Simulation summary

When Co3Cu2O4 (P2) is calculated with r²SCAN+U, the maximum magnetic moment on an individual atom is 2.45 Bohr magnetons, the magnetisation μ0M is 0.00 T and the energetic preference for ferromagnetism over the lowest-lying alternative ordering is -43 meV per magnetic atom.
When the (001) face of CoSi (P21/c) (non-spin-polarized) is calculated with r²SCAN, the surface energy σ is 1.95 J m⁻².
We ran r²SCAN on the (0001) face of Mo6VMg3Li2N12 (P-31m) and found that its electron work function is 2.78 eV.
We ran r²SCAN+rVV10 on Al2Zn2PN5 (Pmmn) and found that its magnetic moment per atom is 0.00 μ_B/atom.
When Pt2K2Rb7C4I5 (P21/m) is calculated with a photovoltaic cell's simulation (drift-diffusion, with HSE06's gap and AMSET on r²SCAN's bands), the PCE under solar illumination is 14.8 %, the FF under sunlight is 76 %, the Isc per watt of incident sunlight is 287 mA/W and the open-circuit voltage under solar illumination is 0.68 V.
When Ti3PtP2 (P-6m2) is calculated with r²SCAN+rVV10, the heat of formation is -1.01 eV atom⁻¹.
We ran diffusion Monte Carlo on cohesion (with LDA's fixed nodes, against r²SCAN+rVV10) on Ca2Si (Fm-3m) and found that its DMC correction to E_coh is -0.38 eV atom⁻¹.
When Pt7NiFe8 (P4/mmm) is calculated with r²SCAN, the magnetic moment per atom is 1.78 μ_B/atom.
We ran r²SCAN on D03 Co3Fe and found that its V/N is 11.2 Å³/atom.
When Li4O3 (Pnma) is calculated with r²SCAN, the heat of formation is -1.63 eV atom⁻¹.
When Ba2SrGe2 (Pnma) is calculated with r²SCAN, the heat of formation is -0.64 eV atom⁻¹.
We ran r²SCAN on VSr5Sb4 (P-1) and found that its heat of formation is -1.06 eV atom⁻¹.
When CuTiLaSi (Cmcm) (non-spin-polarized) is calculated with r²SCAN, the volumetric mass density is 5.67 g/cc, the cohesive energy of the solid is 4.82 eV atom⁻¹ and the total DOS at the Fermi energy is 0.738 per eV per atom.
We ran r²SCAN on Ag3Mg3Sc4 (P4mm) and found that its V/N is 20.9 Å³/atom.
When BaGeAs2 (I-42d) is calculated with r²SCAN, the bulk modulus B0 is 44 GPa.
When SrLa2MnO6 (P-1) is calculated with r²SCAN+U, the magnetic moment per atom is 0.00 μ_B/atom.